Calculated properties

## CrI2·2H2O (C2/m)
r2SCAN+U+rVV10 results
O–H nearest-neighbor distance: 0.98 Å
Cr–O nearest-neighbor distance: 2.02 Å
H–I nearest-neighbor distance: 2.53 Å

## BiMgS2Cl (C2/m)
DFT (r2SCAN) results
Bi 6s electron count per atom (filled states): 1.9
centroid of the occupied Bi 6s PDOS (E_VBM = 0): -9.68 eV
Bi 6p electron count per atom (filled states): 2.2
S 3p electron count per atom (filled states): 4.9
centroid of the occupied S 3p PDOS (E_VBM = 0): -1.96 eV
Cl 3p electron count per atom (filled states): 5.7

## OsOF5 (Pna2_1)
r2SCAN+rVV10 shifted to the HSE06 gap results
photon energy at which the direct absorption coefficient reaches 1 μm⁻¹: 2.90 eV
computed E_onset − Eg: 0.14 eV
photon energy at which the direct absorption coefficient reaches 10 μm⁻¹: 2.99 eV
direct contribution to the absorption coefficient at 589 nm: 0.00 per μm
limiting efficiency of a 0.5-micrometre-thick solar cell based on the direct absorption spectrum: 3.4 %

## Ca2MnN2 (C2/m)
DFT (r2SCAN) results
bulk modulus: 85 GPa

## Ca7Bi3N2 (Cmmm)
r2SCAN+rVV10 results
Bi 6s electron count per atom (filled states): 1.8
bismuth 6s band centre (filled states only, Fermi level at zero): -10.20 eV
Bi 6p electron count per atom (filled states): 4.7
bismuth 6p band centre (filled states only, Fermi level at zero): -1.65 eV
N 2p electron count per atom (filled states): 4.9
nitrogen 2p band centre (filled states only, Fermi level at zero): -1.58 eV

## LiAg2PuO4 (P2/m)
r2SCAN+U results
Pu–O nearest-neighbor distance: 1.98 Å
Li–O nearest-neighbor distance: 2.03 Å
Ag–O nearest-neighbor distance: 2.06 Å

## ZnGaVO4 (C2/m)
hybrid DFT (HSE06) results
computed energy band gap: 2.78 eV

## MgPdP (P-62m)
DFT (r2SCAN) results
mean Bader charge on magnesium atoms: 1.67 e
mean Bader charge on palladium atoms: -0.48 e
mean Bader charge on phosphorus atoms: -1.19 e